Computed values

SiO2(101) (α-cristobalite, 4.9 single silanols/nm²), reaction O-H* + SiHMe(OEt)2 → O-SiHMe(OEt)* + EtOH (first ligand exchange), 1.63 nm² cell by rev-vdW-DF2//r²SCAN+rVV10 (remark: r2SCAN+rVV10 missed its lab check on barriers) → activation energy E_a measured from the adsorbed state 1.08 eV, ΔE_TS (vs. separated reactants) 0.09 eV, reverse barrier from the adsorbed products 1.06 eV, overall energy barrier including desorption (largest rise from any state to a subsequent one) 1.08 eV
Si0.5Ge0.5(100)-(2×1), with one H on each dimer atom, then modified (added O: 1.6 per nm²), recoil ejection of SiO2 from the surface, kick along the outward normal to the group SiO2 as a whole with ligands that it shared with its neighbours, which has 1 Si-Si, 1 Si-Ge and 2 O-Si bonds to the surface and whose Si lies 2.70 Å below the highest atom, 1.22 nm² cell at 0 K by r²SCAN molecular dynamics (remark: not checked against measurements; it passes close to another atom; the threshold for a recoil of one of its atoms alone could be quite different) → E_th for ejection of Si as SiO 13.0 eV